Computed values

Co2Al2S5 (P1) by r2SCAN+rVV10 → formation energy -0.91 eV/atom
Hf$_2$FeCuO$_6$ (P2$_1$/c) by r2SCAN+U → formation energy -2.80 eV/atom
Co$_4$BaN$_2$ (P1) by r²SCAN (remark: the magnetic order is undecided) → maximum local moment m$_{max}$ 2.01 μB, μ_0M_s 0.79 T, magnitude of the spin polarization at the Fermi level 30 %, energy advantage of parallel spin alignment over the best alternative arrangement 0.0 meV per magnetic atom
TaHfTh$_2$Sb$_2$ (P$\bar{4}$m2) by r²SCAN → ρ 11.39 g/cc, formation energy with respect to competing phases 175 meV/atom, E$_{coh}$ 5.78 eV/atom, density of states at the Fermi energy 0.69 per eV per atom
Ni$_3$Tc$_2$MoSi$_3$ (Pnma) by r²SCAN → ρ 8.32 g/cc, formation energy with respect to competing phases 49 meV/atom, E$_{coh}$ 5.60 eV/atom, density of states at the Fermi energy 0.70 per eV per atom
Ge2WSe7 (C2/m) by r2SCAN+rVV10 → formation energy -0.19 eV/atom
CsCl-type SrTe (Pm$\bar{3}$m), (2 2 1) surface plane by r2SCAN+rVV10 (remark: perhaps lowered by a distortion) → surface energy per unit area 0.51 J m⁻²
Mo$_2$WC$_3$ (P$\bar{6}$2m) by r²SCAN → G 267.7 GPa, modulus of elasticity 649 GPa
SOCl$_2$ (P2$_1$/c) by HSE06+D3 → computed minimum vertical gap between the valence and conduction bands 5.12 eV, ρ 2.00 g/cc, formation energy with respect to competing phases 7 meV/atom
Sn$_2$ZnSb$_2$ (C2/m) by r2SCAN+rVV10 → bulk modulus K 47 GPa
CrMnGd$_2$O$_6$ (P2$_1$/c) by r2SCAN+U → maximum local moment m$_{max}$ 6.85 μB, μ_0M_s 0.72 T, energy advantage of parallel spin alignment over the best alternative arrangement -14.3 meV per magnetic atom
NaCu2Se2 (Amm2) by r2SCAN+rVV10 → mean atomic volume 19.6 Å³ per atom
Mn$_3$Ti$_2$Zr$_3$ (P6$_3$/mmc) by r²SCAN → maximum local moment m$_{max}$ 3.32 μB, μ_0M_s 0.41 T, magnitude of the spin polarization at the Fermi level 13 %
RuFe$_3$CaSrSi$_4$ (P4/nmm) by PBEsol → G 69 GPa, modulus of elasticity 167 GPa
VRhS$_4$ (Pnma) by HSE06+D3 (remark: the magnetic order is undecided) → maximum local moment m$_{max}$ 1.68 μB, μ_0M_s 0.24 T, energy advantage of parallel spin alignment over the best alternative arrangement 1 meV per magnetic atom
As$_2$TeS$_2$ (Cm) by optB86b-vdW → net magnetic moment μ 0.00 Bohr magnetons per atom
Ti$_5$Sr$_5$O$_{13}$ (P$\bar{1}$) by r2SCAN+U → mean atomic volume 13.2 Å³ per atom
NbGe$_5$ (P4/mmm) by r²SCAN → formation energy 0.19 eV/atom
Na$_2$MgC$_2$O$_6$ (R$\bar{3}$) by HSE06 → net magnetic moment μ 0.00 Bohr magnetons per atom
cesium tantalum telluride CsTaTe3 (#186) by HSEsol → net magnetic moment μ 0.00 Bohr magnetons per atom
TiO(NO3)2 (Pnma) by r2SCAN+rVV10 → computed minimum vertical gap between the valence and conduction bands 2.84 eV
WNbGaS$_5$ (P6$_3$mc) by r2SCAN+rVV10 (remark: the magnetic order is undecided) → maximum local moment m$_{max}$ 0.24 μB, μ_0M_s 0.03 T, magnitude of the spin polarization at the Fermi level 74 %, energy advantage of parallel spin alignment over the best alternative arrangement -2 meV per magnetic atom
VCrAgO$_4$ (P2$_1$/m) by r2SCAN+U → formation energy -1.97 eV/atom
gold chromium sulfide AuCrS2 (#194) by r²SCAN → maximal altermagnetic spin-splitting energy 0.08 eV, average altermagnetic (AM) splitting of opposite-spin bands 0.014 eV, energy by which the lowest altermagnetic ordering is favored over its best non-AM competitor 3.7 meV per magnetic atom
CoZnAg$_2$S$_3$ (P6$_3$/mmc) by r2SCAN+rVV10 → maximum local moment m$_{max}$ 2.05 μB, μ_0M_s 0.00 T, magnitude of the spin polarization at the Fermi level 0.00 %, energy advantage of parallel spin alignment over the best alternative arrangement -9 meV per magnetic atom
AcN (Fm$\bar{3}$m) by r²SCAN → computed VBM–CBM gap 0.00 eV
Al$_2$Ru$_3$MnZr$_6$O$_2$ (Imm2) by r²SCAN → net magnetic moment μ 0.00 Bohr magnetons per atom
Mg5CrAs4 (P-3m1) by r2SCAN+rVV10 → mean atomic volume 20.2 Å³ per atom
FeSbO$_4$ (P$\bar{4}$2$_1$m) by r2SCAN+U → mean atomic volume 11.1 Å³ per atom
L12 TiCo3 (Pm-3m) by r²SCAN → net magnetic moment μ 0.71 Bohr magnetons per atom
NiScGa2S5 (P3m1) by rev-vdW-DF2 → formation energy -0.99 eV/atom
Ni$_2$CuO$_3$ (C2/m) by UppASD on a fit to orders in HSE06 → T_N used for spin dynamics 571 K, frequency of the highest-energy spin-wave excitations at 300 K 39.6 THz, spectral width of the highest-frequency magnon peak at 300 K 4.4 THz